According to HISS, the (110) surface of BaCuBi in I41md (8.3 Å film) has a computed minimum vertical band gap of 0.982 eV. At the DFT-PBEsol level, C_N (next to 4 Hf and 2 Zr) in monoclinic ZrHf3N2 in #12 (1 of 12 replaced) shows a substitution energy E_sub of 1.97 eV.